When polar orthorhombic (Pca21) HfO2 with Ca on 3.12% of the cation sites and Ta on 6.25% of the cation sites (stress-free, one quasi-random Hf29Ta2CaO64 cell, single domain, axis 1 the long one and 3 along the polarization as counted from fluorite) is calculated with LDA (remark: not checked against measurements), the piezoelectric strain coefficient d$_{33}$ is -2.5 pm/V, the piezoelectric strain coefficient d$_{31}$ is -1.6 pm/V, the piezoelectric strain coefficient d$_{32}$ is -1.8 pm/V, the piezoelectric strain coefficient d$_{15}$ is -1.5 pm/V, the piezoelectric strain coefficient d$_{24}$ is 7.7 pm/V and the d33,f (clamped film, along c) is -3.67 pm/V. We ran harmonic transition-state theory on rev-vdW-DF2 on the reaction AlH2(iPr-amd)* → AlH(iPr-amd)* + H* on Al-terminated Ni2Al3(10-11) (iPr-amd: N,N'-diisopropylacetamidinate) (remark: this method missed its lab check on barriers) and found that its log10(k$_f$/s⁻¹) at 200 °C is 10.0, its log10(k$_f$/s⁻¹) at 300 °C is 10.9, its log10(k$_f$/s⁻¹) at 400 °C is 11.6, its log10 of the site-normalized backward rate constant in s⁻¹ at unit coverages, 300 °C is 6.0 and its log10 γ at 300 °C, γ = reaction probability per gas-surface collision is 0.0. When CF$_3$ on the fully Si–H terminated Si(111) surface (coverage 0.87 per nm², intact) is calculated with rev-vdW-DF2//r2SCAN+rVV10 (remark: not checked against measurements; at best metastable, as a reacted form is lower in r2SCAN+rVV10; a bond of the surface opens), the adsorbate binding energy E$_b$ (more negative = stronger binding) is -0.44 eV. When the F-43m phase of BAs with Mg-for-B substitution at 3.12% of the B positions (doping level 1.1×10²¹ cm⁻³) (periodic array of neutral dopants, at the undoped r2SCAN lattice, no spin-orbit coupling) is calculated with LAK on r2SCAN geometries (remark: the same calculation in HSE06 missed its lab check), the theoretical shift in bandgap energy from the undoped to the doped crystal (host-like band edges) is -0.203 eV. We ran ωB97X-D3(BJ) on gaseous IrCp(CO)(NCMe)⁻ (doublet, anion of: (acetonitrile)(carbonyl)(cyclopentadienyl)iridium) and found that its Hirshfeld spin population on the carbonyl ligand is 0.00 and its Hirshfeld spin population on the acetonitrile ligand is 0.85. When a lattice Ga atom given an initial recoil energy in As$_2$GaIn (CuAu-ordered zinc blende structure, bonded to 4 As, 144-atom cell at 0 K, kicked about 3° off [100], 51° from pointing at a bonded neighbour, on a line that passes 1.9 Å from the As atom 4.5 Å ahead, one trajectory after a recoil of 17.2 eV) is calculated with HSE06 on r2SCAN geometries (remark: not checked against measurements), the maximum potential energy along the trajectory relative to the perfect crystal is 14.09 eV. We ran r2SCAN+rVV10 on perovskite BaZrO3 with 2 Y for Ba and 1 Ba vacancy in 8 formula units (lowest arrangement found, stress-free, space group Pmm2, pseudocubic axes a ≤ b ≤ c) (remark: not checked against measurements; includes local shifts around the defects) and found that its mean Zr polar displacement along the a axis is 0.083 Å, its mean polar displacement Δ_Zr along b is 0.000 Å and its polar displacement parallel to c averaged over zirconium sites is 0.000 Å. We ran RPBE on rescaled r2SCAN geometries on a free-standing wire, 0.62 nm across and running along [111], of NZr (Fm$\bar{3}$m) (20 atoms per repeat, as Zr10N10) and found that its electronic DOS per atom at the Fermi energy (smearing applied, Fermi energy in the bandgap) is 0.128 states/(eV atom). When a Ga atom (bonded to 4 O at 1.83 to 1.86 Å) in amorphous Ga-Zn-O with Ga:Zn = 5:1 (defect-free, quenched sample 4) is calculated with LAK on r2SCAN geometries (remark: such values missed their lab check; a learned potential made the glass), the NQCC C_Q for Ga-71 is 9.0 MHz. We ran RPBE at r2SCAN's lattice on Al on In's site next to N on O's site in bixbyite In2O3 (Ia-3) (charge 0, C1 symmetry, local vibrational mode: the 2nd highest of 3, in a phonon gap) (remark: its lab check passed, but had no case like this) and found that its ω$_{harm}$ is 277 cm⁻¹. We ran optB88-vdW//rev-vdW-DF2 on the reaction Ti(CH$_3$)Cl* → TiCl* + CH$_3$* on Al-terminated Al$_3$Ti(110) precovered with 5.7 Al(CH$_3$) per nm² (1.4 nm² cell) (remark: this method puts whole depositions too far uphill; the layer rearranges into a lower form than its reference; the layer has a lower arrangement that the search missed; the search may have missed a lower arrangement of the layer) and found that its reaction energy relative to isolated adsorbed species, without coadsorbate interactions is -0.15 eV. When Al(CH3CH(CH2)CH3)3 adsorbed on Al-terminated RuAl(100) precovered with 11.2 F per nm² (1.61 nm² cell) is calculated with rev-vdW-DF2 (remark: the surface itself rearranges; an adsorbed state may be short-lived; only a state on top of the layer, and a chemisorbed one may have been missed; the search may have missed a lower arrangement of the layer), the largest Al-C bond length inside the adsorbate is 2.22 Å and the maximum C-C bond length within the adsorbate is 1.56 Å. When a surface Ir atom (bonded to H and 9 Ir, and to C and B of the adsorbate; 0.1 Å above the adsorbate-free surface's top heavy atom; one of 3 alike) beside intact adsorbed BMe3 on pristine iridium (111) substrate (coverage 0.98 per nm²) is calculated with r2SCAN ΔSCF on r2SCAN+rVV10 geometries (remark: its lab check passed, but had no case like this; at best metastable, as a reacted form is lower), the Ir 4f7/2 binding energy (referenced to the Fermi level, calibrated to one measured line) is 60.64 eV, the Ir 4f7/2 CLS relative to the substrate component is -0.17 eV, the Ir 4f7/2 core-level shift excluding final-state screening, relative to the same line of the substrate is -0.24 eV and the final-state (screening) contribution to the Ir 4f7/2 binding energy shift from the substrate line is 0.07 eV. We ran GGA-PBEsol on wurtzite ZnO doped with Na on 8.33% of cation sites and charge-compensated by vacancies on 4.17% of the O sites (stress-free, one quasi-random Zn44Na4O46 cell, single domain) (remark: not checked against measurements; the gap is narrow, which makes responses unsure) and found that its piezoelectric tensor element e33 is 1.12 C/m², its piezoelectric tensor element e31 is -0.54 C/m², its piezoelectric tensor element e15 is -0.45 C/m² and its e$_{31}$,eff of a substrate-clamped thin film is -1.10 C/m². When the reaction NH3(g) → NH2* + H* (dissociative adsorption) at two bonded surface atoms (bare C and bare C) on otherwise H-passivated C(110) diamond surface (1.07 nm² cell) is calculated with transition-state theory on rev-vdW-DF2//r2SCAN+rVV10 (remark: r2SCAN+rVV10 missed its lab check on barriers), the log10(rate/s⁻¹) per free site from the gas at 1 Torr, 700 °C is -3.2, the log10(rate/s⁻¹) per free site from the gas at 1 Torr, 900 °C is -2.3 and the log10(rate/s⁻¹) per free site from the gas at 1 Torr, 1100 °C is -1.6. When RhCp adsorbed on Rh(100) is calculated with optB88-vdW//rev-vdW-DF2 (remark: the same calculation in rev-vdW-DF2 missed its lab check), the formation energy referenced to solid Rh and gas-phase CH$_4$ and H$_2$ is 4.38 eV. We ran PBE0-D3(BJ) on r2SCAN+rVV10 geometries on one N2 molecule in non-crystalline HfAl$_2$O$_5$ (at one cell's lowest site, centred 0.67 Å from the nearest atom of the undisturbed glass, closest contact N to Al 2.02 Å) (remark: not checked against measurements; a learned potential made the glass; bonds of the glass change; for the intact gas, which may also react with the glass) and found that its energy of solution from the gas phase (negative if energetically favourable) is 0.82 eV. When dissociative electron attachment to gas-phase Co(CO)(NO)(N2) producing Co(NO)(N2)⁻ and CO is calculated with CCSD(T)//ωB97X-D3(BJ) (remark: not checked against measurements; some of this molecule's thresholds have a large triples correction), the reaction threshold energy from thermochemistry at 0 K is 0.34 eV. We ran r2SCAN+rVV10 on a freestanding (101)-oriented tetragonal ZrO$_2$ (P42/nmc) thin film with a thickness of 8 cation layers (indexed on a 3.6 × 3.6 × 5.2 Å cell, with 4 × (O replaced by 2 F) on each face per 45 Å² cell) (remark: not checked against measurements; it may have no barrier to the lower form; only metastable) and found that its surface stress component parallel to the 7.19 Å lattice vector (positive = tensile) is -1.82 N/m, its surface stress σ$_s$ perpendicular to the 7.19 Å cell vector (negative if compressive) is -0.47 N/m and its shear surface stress along the 7.19 Å cell edge (absolute value) is 0.10 N/m. We ran r2SCAN+rVV10 on the point defect Re$_\text{Mg}$ in MgSe$_2$Zn (P$\bar{4}$m2) (an ordered alloy) (remark: the spin is unsure) and found that its number of unpaired electrons (q = +3) is 2, its number of unpaired electrons (q = +2) is 1, its number of unpaired electrons (q = +1) is 0.0, its number of unpaired electrons (q = 0) is 1, its m$_{loc}$(Re), q = +3, PAW-sphere projection is 1.41 Bohr magnetons and its m$_{loc}$(Re), q = +2, PAW-sphere projection is 0.75 Bohr magnetons. We ran PBEsol (partly with r2SCAN force constants) + T-matrix and Boltzmann transport on the point defect Cd$_\text{C}$ in 4H-CSi (P6$_3$mc) (4H polytype, hexagonal (h) C site, neutral, 2 unpaired electrons, 1e20 defects/cm³, averaged over directions) (remark: the same calculation in r2SCAN missed its lab check; leaves out scattering by the defect's spin or reorientation; from a small supercell, whose images affect the defect strongly) and found that its lattice thermal conductivity κ$_L$ at 200 K is 153 W/m·K, its lattice thermal conductivity κ$_L$ at 400 K is 93.2 W/m·K and its lattice thermal conductivity κ$_L$ at 600 K is 71.1 W/m·K. We ran rev-vdW-DF2 on r2SCAN+rVV10 geometries on one Ne atom in amorphous Ta2O5 (at one cell's bottleneck, in a ring of 5 Ta and 5 O atoms, centred 1.5 Å from the nearest atom of the undisturbed glass, closest contact Ne to O 2.29 Å) (remark: not checked against measurements; a learned potential made the glass; the top is approximate, as no saddle converged) and found that its permeation energy barrier ΔE$_{perm}$ (top of the easiest pathway through the glass, with the free gas as zero) is 1.44 eV and its E$_{TS}$ − E$_{min}$ for diffusion (TS: highest point of the easiest path through the glass, min: lowest-energy site) is 1.39 eV. We ran PBE0-D3(BJ)/SMD//B3LYP-D4 with 12 explicit outer waters on the reaction [B(C$_4$H$_4$O$_6$)(OH)] + H$_2$O ⇌ [B(C$_4$H$_4$O$_6$)(OH)$_2$]⁻ + H⁺ in aqueous solution (ligand, in any protonation state: L-tartrate) (remark: the same calculation in ωB97M-V/SMD missed its lab check; the method's mean absolute error on like measurements is 2.2 log units) and found that its pK_a at 25 °C is -1.5. We ran r²SCAN on an In atom (bonded to 6 O; 2.49 Å from the defect) at interstitial H (charge +1; as a hydroxyl; nearest metals In at 2.5 Å, Ga at 2.5 Å, In at 2.6 Å, In at 2.7 Å and Zn at 2.8 Å) in In-Ga-Zn oxide (amorphous, 3:1:2 metal atomic ratio) (remark: such values missed their lab check, which had only other elements; a learned potential made the glass) and found that its ¹¹⁵In quadrupole coupling C_Q (eQV_zz/h) is -191 MHz and its η$_Q$ is 0.80.